| Crystal | Space group | Theory | Result |
|---|---|---|---|
| InLa₅Ge₂ | I4/mcm | r2SCAN meta-GGA | average Bader charge of La 1.15 e; average Bader charge of In -2.08 e; average Bader charge of Ge -1.83 e |
| GaNbPt₂ | P6₃/mmc | r2SCAN meta-GGA | Pt-5d N(E_F) per eV per Pt atom 0.43; Nb-4d N(E_F) per eV per Nb atom 1.30; Ga-4s N(E_F) per eV per Ga atom 0.046; Ga-4p N(E_F) per eV per Ga atom 0.31 |
| TiInMnS₃ | Cmcm | r2SCAN meta-GGA | maximum spin moment within an atomic sphere 3.78 μ_B |
| GaAuCu | I4mm | r2SCAN meta-GGA | spectral reflectance R(λ) at 450 nm 54 %; spectral reflectance R(λ) at 550 nm 65 %; spectral reflectance R(λ) at 633 nm 80 %; spectral reflectance R(λ) at 650 nm 81 % |
| In₄Pd₃Ru | P4/mmm | r2SCAN meta-GGA | perceptual lightness L* 75; a* value 6; CIELAB b* (+ yellow, − blue) 9; chroma (C*_ab) 11 |
| Mo₂RuTe₄ | P-1 | r²SCAN+rVV10 | rate of change of the band gap with pressure -69.4 meV/GPa; computed V(dE_g/dV) 3.23 eV; computed V(∂E_g^dir/∂V) 1.62 eV; bulk modulus −V(∂P/∂V) 46.6 GPa |
| Al₇CuBa₂ | P-4m2 | r2SCAN meta-GGA | main component V_zz of the EFG tensor at Ba -2.85 ×10²¹ V/m²; η_Q(Ba) 0.72; modulus of the barium nuclear quadrupole coupling e²Qq/h 16.3 MHz; highest pure quadrupole resonance frequency of barium 8.82 MHz; main component V_zz of the EFG tensor at Cu -1.38 ×10²¹ V/m²; η_Q(Cu) 0.00 |
| VBiSrO₅ | P-1 | r2SCAN meta-GGA | Pugh's ductility index (B/G) 1.55; speed of sound (longitudinal) 3.71 km/s; transverse elastic wave velocity v_t 2.18 km/s; average elastic wave velocity v_m 2.42 km/s; T_D 287 K; minimum lattice contribution to the thermal conductivity 0.71 W/m·K |
| BiAg₅Sc₆ | Immm | r2SCAN meta-GGA | average interband contribution to Im(ε) in the 800–2500 nm range 23 |
| GaRu₂Ca₂ | Immm | r2SCAN meta-GGA | modulus of the ruthenium nuclear quadrupole coupling e²Qq/h 127 MHz; highest pure quadrupole resonance frequency of ruthenium 37.9 MHz; main component V_zz of the EFG tensor at Ga 12.0 ×10²¹ V/m²; η_Q(Ga) 0.48; modulus of the gallium nuclear quadrupole coupling e²Qq/h 49.7 MHz; highest pure quadrupole resonance frequency of gallium 25.8 MHz |
| orthorhombic perovskite GaYO₃ | - | r2SCAN meta-GGA | rate of change of the band gap with pressure 59.7 meV/GPa; computed V(dE_g/dV) -12.0 eV; computed V(∂E_g^dir/∂V) -12.0 eV; bulk modulus −V(∂P/∂V) 201 GPa |
| wurtzite-kesterite ZnCu₂SiS₄ | - | r2SCAN meta-GGA | Pugh's ductility index (B/G) 2.23; speed of sound (longitudinal) 5.84 km/s; transverse elastic wave velocity v_t 3.09 km/s; average elastic wave velocity v_m 3.46 km/s; T_D 393 K; minimum lattice contribution to the thermal conductivity 0.98 W/m·K |